Calculations on a vacuum-separated HfO2 (011) slab containing 8 cation planes and constructed from the non-centrosymmetric orthorhombic structure (space group Pca2_1) (polar axis along c, 1 O replaced by NH on each surface per 37 Å² cell) with PBEsol on r2SCAN+rVV10 geometries (remark: not checked against measurements; includes the effect of the field from its faces' net charge; it may have no barrier to the lower form; rough, as the bare film leaves this phase; only metastable) yield an energy change from the bare film (per O replaced by NH, taking up NH3 and giving off H2O, negative if favorable) of 1.840 eV.